DFT results

Calculations on CuCo3PtCrS8 (Cm, no. 8) with r2SCAN meta-GGA yield a net spin moment of 0.00 μB per atom.